{"formula": "cobalt (0001) surface, bare before adsorption, with 19.0 × 10¹⁴ Cl atoms/cm² adsorbed", "case": "0.63 nm² supercell", "xc": "r2SCAN+rVV10", "remark": "a lower structure may exist; a rebuilt layer, which a real surface needn't reach", "mean Bader charge before modification of surface Co bonded to 2 Cl of the added atoms [e]": -0.02, "mean net atomic charge (Bader) after modification, surface Co with 2 added Cl neighbours [e]": 0.34, "starting mean length of the surviving Co–Co back bonds at surface Co to which 2 added Cl will be bonded [Å]": 2.439, "mean interatomic distance along intact Co–Co back bonds in the modified surface, for surface Co binding 2 added Cl [Å]": 2.489}
{"formula": "OH/H-terminated GaN(10-10) (OH on every top Ga, H on every top N) with 2.0 HCl nm⁻² adsorbed", "case": "0.99 nm² supercell", "xc": "r2SCAN+rVV10", "mean Bader charge before modification of surface O bonded to 1 H of the added atoms [e]": -1.26, "mean net atomic charge (Bader) after modification, surface O with 1 added H neighbours [e]": -1.23}
{"formula": "originally bare rutile-type GeO₂(110) slab with 5.6 O nm⁻² removed and 2 F added in place of each", "case": "1.07 nm² supercell", "xc": "r2SCAN+rVV10", "remark": "sensitive to the slab's thickness", "mean Bader charge before modification of surface Ge bonded to 1 F of the added atoms [e]": 2.53, "mean net atomic charge (Bader) after modification, surface Ge with 1 added F neighbours [e]": 2.63, "mean interatomic distance, prior to modification, along the Ge–O back bonds that stay intact, for surface Ge binding 1 added F [Å]": 1.852, "mean Ge–O back-bond length after modification, intact back bonds of surface Ge bonded to 1 added F [Å]": 1.918}
{"formula": "initially bare 4H-SiC(11-20) after adsorption of 3.7 HCl per nm²", "case": "1.07 nm² supercell", "xc": "r2SCAN+rVV10", "mean Bader charge before modification of surface C bonded to 1 H of the added atoms [e]": -2.78, "mean net atomic charge (Bader) after modification, surface C with 1 added H neighbours [e]": -2.24, "mean interatomic distance, prior to modification, along the C–Si back bonds that stay intact, for surface C binding 1 added H [Å]": 1.799, "mean C–Si back-bond length after modification, intact back bonds of surface C bonded to 1 added H [Å]": 1.859}